DFT results

CoLi7 (Fm-3m)
functional: PET-OMat-S (machine-learned potential)
remark: not the ground state; without LO-TO splitting
highest zone-center phonon frequency: 456 cm⁻¹